harmonic transition-state theory on optB88-vdW//rev-vdW-DF2 gives the reaction Al(C2H5)* → Al* + C2H5* on Al-terminated Al3Ta(110) (remark: the same calculation in rev-vdW-DF2 missed its lab check on barriers) a log10 of the forward rate constant in s⁻¹ at 200 °C of 6.7, a log10 of the forward rate constant in s⁻¹ at 300 °C of 7.7, a log10 of the forward rate constant in s⁻¹ at 400 °C of 8.4 and a log10 k_b (s⁻¹ per site, unit coverages) at 300 °C of 6.5.
harmonic transition-state theory on RPBE//rev-vdW-DF2 gives the reaction Ti(NH3)Cl3* → Ti(HCl)(NH2)Cl2* on N/Ti-terminated TiN(100) (remark: further bonds break past the saddle) a log10 of the forward rate constant in s⁻¹ at 200 °C of -1.8, a log10 of the forward rate constant in s⁻¹ at 300 °C of 0.8, a log10 of the forward rate constant in s⁻¹ at 400 °C of 2.7 and a base-10 logarithm of the reverse reaction rate constant in s⁻¹ at 300 °C of 11.1.
harmonic transition-state theory on r2SCAN+rVV10//rev-vdW-DF2 gives surface decomposition of CHCHCHC* to CCHCHC* + H* on the Si termination of TiSi2(111) in the C54 phase (remark: the same calculation in rev-vdW-DF2 missed its lab check on barriers; the surface itself rearranges) a log10 of the forward rate constant in s⁻¹ at 200 °C of 3.0, a log10 of the forward rate constant in s⁻¹ at 300 °C of 4.9, a log10 of the forward rate constant in s⁻¹ at 400 °C of 6.2 and a log10 k_b (s⁻¹ per site, unit coverages) at 300 °C of 6.5.
harmonic transition-state theory on rev-vdW-DF2 predicts that the surface reaction Pt(CH2CHCH2)(CH2CCH2)_ads → Pt(CH2CHCH2)_ads + CH2CCH2_ads over Pt(111) (remark: this method missed its lab check on barriers; the saddle has no imaginary mode on a rigid slab) has a log10 of the forward rate constant in s⁻¹ at 200 °C of 9.7, a log10 of the forward rate constant in s⁻¹ at 300 °C of 10.2, a log10 of the forward rate constant in s⁻¹ at 400 °C of 10.6 and a log10 k_b (s⁻¹ per site, unit coverages) at 300 °C of 9.5.
harmonic transition-state theory on optB88-vdW//rev-vdW-DF2 gives the reaction Ru(Me-amd)(CO)2* → Ru(Me-amd)(CO)* + CO* on Ru/Si-terminated CsCl-type RuSi(110) (Me-amd: N,N'-dimethylacetamidinate) (remark: the same calculation in rev-vdW-DF2 missed its lab check on barriers) a log10 of the forward rate constant in s⁻¹ at 200 °C of 6.9, a log10 of the forward rate constant in s⁻¹ at 300 °C of 8.2, a log10 of the forward rate constant in s⁻¹ at 400 °C of 9.2 and a log10 k_b (s⁻¹ per site, unit coverages) at 300 °C of 6.4.
harmonic transition-state theory on r2SCAN+rVV10//rev-vdW-DF2 predicts that AlH(CH3)2F* -> AlH(CH3)2* + F* on γ-TiAl(110) with Al termination (remark: the same calculation in rev-vdW-DF2 missed its lab check on barriers; the slab's lower magnetic state isn't used) has a log10 of the forward rate constant in s⁻¹ at 200 °C of 6.9, a log10 of the forward rate constant in s⁻¹ at 300 °C of 7.7, a log10 of the forward rate constant in s⁻¹ at 400 °C of 8.3 and a log10 k_b (s⁻¹ per site, unit coverages) at 300 °C of 10.0.
harmonic transition-state theory on r2SCAN+rVV10//rev-vdW-DF2 predicts that the reaction Rh(acac)(CO)2* → Rh(CO)2* + acac* on Al/Rh-terminated RhAl(110) (acac: acetylacetonate) (remark: the same calculation in rev-vdW-DF2 missed its lab check on barriers; the barrier may be too low, as DFT didn't follow the whole path) has a log10 of the forward rate constant in s⁻¹ at 200 °C of 8.9, a log10 of the forward rate constant in s⁻¹ at 300 °C of 9.9, a log10 of the forward rate constant in s⁻¹ at 400 °C of 10.6, a log10 k_b (s⁻¹ per site, unit coverages) at 300 °C of 3.6 and a log10 of the reaction probability per gas-surface collision at 300 °C of 0.0.
harmonic transition-state theory on optB88-vdW//rev-vdW-DF2 predicts that the elementary step AlH(CH3)2* + CuCl* → AlH(CH3)2Cl* + Cu* on Al-terminated θ-CuAl2(001) (remark: the same calculation in rev-vdW-DF2 missed its lab check on barriers; no saddle, as the path falls straight to the products) has a common logarithm of the rate constant of the forward reaction in s⁻¹ per site, at 200 °C and unit coverages of 8.2, a common logarithm of the rate constant of the forward reaction in s⁻¹ per site, at 300 °C and unit coverages of 8.8 and a common logarithm of the rate constant of the forward reaction in s⁻¹ per site, at 400 °C and unit coverages of 9.2.
harmonic transition-state theory on RPBE//rev-vdW-DF2 gives CH2CHCH2O* dissociation to CH2CHCHO* + H* at the (111) surface of rhodium a log10 of the forward rate constant in s⁻¹ at 200 °C of 11.7, a log10 of the forward rate constant in s⁻¹ at 300 °C of 11.9, a log10 of the forward rate constant in s⁻¹ at 400 °C of 12.1 and a log10 k_b (s⁻¹ per site, unit coverages) at 300 °C of 6.1.
harmonic transition-state theory on optB88-vdW//rev-vdW-DF2 predicts that the reaction Mo((CH3)3CN)2(N(CH3)2)2(NH3)* → Mo((CH3)3CN)2(N(CH3)2)(NH3)* + N(CH3)2* on Mo/N-terminated β-Mo2N(001) (remark: the same calculation in rev-vdW-DF2 missed its lab check on barriers; the program warned about an electronic state) has a log10 of the forward rate constant in s⁻¹ at 200 °C of 5.9, a log10 of the forward rate constant in s⁻¹ at 300 °C of 7.2, a log10 of the forward rate constant in s⁻¹ at 400 °C of 8.1 and a log10 k_b (s⁻¹ per site, unit coverages) at 300 °C of 1.0.
harmonic transition-state theory on rev-vdW-DF2 predicts that the reaction CHOH* → CH* + OH* on Cu(111) (remark: this method missed its lab check on barriers) has a log10 of the forward rate constant in s⁻¹ at 200 °C of 3.0, a log10 of the forward rate constant in s⁻¹ at 300 °C of 4.7, a log10 of the forward rate constant in s⁻¹ at 400 °C of 5.9 and a log10 k_b (s⁻¹ per site, unit coverages) at 300 °C of 3.5.
harmonic transition-state theory on r2SCAN+rVV10//rev-vdW-DF2 predicts that the carbon-depositing step CH3C* → CH3* + C* on the (111) face of iridium (remark: the same calculation in rev-vdW-DF2 missed its lab check on barriers) has a log10 of the forward rate constant in s⁻¹ at 200 °C of -4.9, a log10 of the forward rate constant in s⁻¹ at 300 °C of -1.7, a log10 of the forward rate constant in s⁻¹ at 400 °C of 0.6 and a log10 k_b (s⁻¹ per site, unit coverages) at 300 °C of 4.8.
harmonic transition-state theory on r2SCAN+rVV10//rev-vdW-DF2 predicts that the reaction Al(C2H5)F2* → AlF2* + C2H5* on Al-terminated Al3Ti(110) (remark: the same calculation in rev-vdW-DF2 missed its lab check on barriers) has a log10 of the forward rate constant in s⁻¹ at 200 °C of 7.0, a log10 of the forward rate constant in s⁻¹ at 300 °C of 8.0, a log10 of the forward rate constant in s⁻¹ at 400 °C of 8.7, a log10 k_b (s⁻¹ per site, unit coverages) at 300 °C of 12.6 and a log10 of the reaction probability per gas-surface collision at 300 °C of 0.0.
harmonic transition-state theory on r2SCAN+rVV10//rev-vdW-DF2 predicts that NHN* decomposition to NH* + N* on the N termination of ε-TaN(10-11) (remark: the same calculation in rev-vdW-DF2 missed its lab check on barriers) has a log10 of the forward rate constant in s⁻¹ at 200 °C of 4.2, a log10 of the forward rate constant in s⁻¹ at 300 °C of 5.9, a log10 of the forward rate constant in s⁻¹ at 400 °C of 7.0 and a log10 k_b (s⁻¹ per site, unit coverages) at 300 °C of -9.8.
harmonic transition-state theory on RPBE//rev-vdW-DF2 predicts that the reaction Al(EtCp)* → Al* + (EtCp)* on Al/Co-terminated CoAl(110) (remark: DFT didn't follow the whole path) has a log10 of the forward rate constant in s⁻¹ at 200 °C of -3.8, a log10 of the forward rate constant in s⁻¹ at 300 °C of -1.0, a log10 of the forward rate constant in s⁻¹ at 400 °C of 1.0, a log10 k_b (s⁻¹ per site, unit coverages) at 300 °C of 8.5 and a log10 of the reaction probability per gas-surface collision at 300 °C of -0.2.
harmonic transition-state theory on RPBE//rev-vdW-DF2 gives MoBr4* + Si* → MoBr3* + SiBr* on Si-terminated tetragonal MoSi2(112) (remark: a lower path, on which other bonds change too, may exist) a common logarithm of the rate constant of the forward reaction in s⁻¹ per site, at 200 °C and unit coverages of 1.6, a common logarithm of the rate constant of the forward reaction in s⁻¹ per site, at 300 °C and unit coverages of 3.5 and a common logarithm of the rate constant of the forward reaction in s⁻¹ per site, at 400 °C and unit coverages of 4.8.
harmonic transition-state theory on r2SCAN+rVV10//rev-vdW-DF2 predicts that the carbon-depositing step CCHC(C)CHC* → CCHCCHC* + C* on the (10-11) face of ruthenium (remark: the same calculation in rev-vdW-DF2 missed its lab check on barriers) has a log10 of the forward rate constant in s⁻¹ at 200 °C of -4.5, a log10 of the forward rate constant in s⁻¹ at 300 °C of -1.3, a log10 of the forward rate constant in s⁻¹ at 400 °C of 1.0 and a log10 k_b (s⁻¹ per site, unit coverages) at 300 °C of -4.4.
harmonic transition-state theory on rev-vdW-DF2 gives the reaction Co(tmeda)* → Co(CH3N(CH2)CH2CH2N(CH3)CH3)* + H* on Co/Si-terminated CoSi(100) (tmeda: tetramethylethylenediamine) (remark: this method missed its lab check on barriers) a log10 of the forward rate constant in s⁻¹ at 200 °C of 8.0, a log10 of the forward rate constant in s⁻¹ at 300 °C of 8.7, a log10 of the forward rate constant in s⁻¹ at 400 °C of 9.3 and a log10 k_b (s⁻¹ per site, unit coverages) at 300 °C of 6.7.
harmonic transition-state theory on r2SCAN+rVV10//rev-vdW-DF2 gives MoI_ads → Mo_ads + I_ads on the (321) surface of molybdenum (remark: the same calculation in rev-vdW-DF2 missed its lab check on barriers) a log10 of the forward rate constant in s⁻¹ at 200 °C of 9.9, a log10 of the forward rate constant in s⁻¹ at 300 °C of 10.3, a log10 of the forward rate constant in s⁻¹ at 400 °C of 10.6 and a log10 k_b (s⁻¹ per site, unit coverages) at 300 °C of 11.0.
harmonic transition-state theory on optB88-vdW//rev-vdW-DF2 predicts that splitting of chemisorbed SiBr2Cl2 into adsorbed SiBr2Cl and a chlorine adatom on Si-terminated WSi2(112) with the tetragonal structure (remark: the same calculation in rev-vdW-DF2 missed its lab check on barriers; a lower path, on which other bonds change too, may exist) has a log10 of the forward rate constant in s⁻¹ at 200 °C of 6.7, a log10 of the forward rate constant in s⁻¹ at 300 °C of 7.9, a log10 of the forward rate constant in s⁻¹ at 400 °C of 8.8, a log10 k_b (s⁻¹ per site, unit coverages) at 300 °C of -6.1 and a log10 of the reaction probability per gas-surface collision at 300 °C of -4.2.
harmonic transition-state theory on r2SCAN+rVV10//rev-vdW-DF2 gives SiCl3* → SiCl2* + Cl* on Si-terminated TiSi(210) (b < c < a) (remark: the same calculation in rev-vdW-DF2 missed its lab check on barriers) a log10 of the forward rate constant in s⁻¹ at 200 °C of 11.1, a log10 of the forward rate constant in s⁻¹ at 300 °C of 11.4, a log10 of the forward rate constant in s⁻¹ at 400 °C of 11.6 and a log10 k_b (s⁻¹ per site, unit coverages) at 300 °C of 10.6.
harmonic transition-state theory on optB88-vdW//rev-vdW-DF2 gives the reaction SiCH2CHCH2* → CH2CHCH2* + Si* on Si-terminated PtSi(011) (axes b < a < c) (remark: the same calculation in rev-vdW-DF2 missed its lab check on barriers) a log10 of the forward rate constant in s⁻¹ at 200 °C of 7.2, a log10 of the forward rate constant in s⁻¹ at 300 °C of 8.3, a log10 of the forward rate constant in s⁻¹ at 400 °C of 9.2 and a log10 k_b (s⁻¹ per site, unit coverages) at 300 °C of 9.7.
harmonic transition-state theory on r2SCAN+rVV10//rev-vdW-DF2 gives CH3CH* → CH3* + CH* on Ni-terminated δ-Ni2Si(100) (b < a < c) (remark: the same calculation in rev-vdW-DF2 missed its lab check on barriers) a log10 of the forward rate constant in s⁻¹ at 200 °C of 1.4, a log10 of the forward rate constant in s⁻¹ at 300 °C of 3.5, a log10 of the forward rate constant in s⁻¹ at 400 °C of 5.0 and a log10 k_b (s⁻¹ per site, unit coverages) at 300 °C of 4.5.
harmonic transition-state theory on rev-vdW-DF2 gives Ir(C2H4)* → Ir* + C2H4* on the Si-terminated IrSi(011) surface (b < a < c) (remark: this method missed its lab check on barriers) a log10 of the forward rate constant in s⁻¹ at 200 °C of -0.9, a log10 of the forward rate constant in s⁻¹ at 300 °C of 1.5, a log10 of the forward rate constant in s⁻¹ at 400 °C of 3.3 and a log10 k_b (s⁻¹ per site, unit coverages) at 300 °C of 7.9.